First-principles data

crystal & symmetry & case & functional & remark & result \\
\hline
DyAl & Pm-3m & - & hybrid DFT (HSE06) & - & net magnetic moment 2.5 μB per atom \\
HoSF & #129 & (100) surface plane, 7.5 Å film & DFT (r2SCAN) & doubtful: the cell isn't fully relaxed & surface energy -0.2 J/m² \\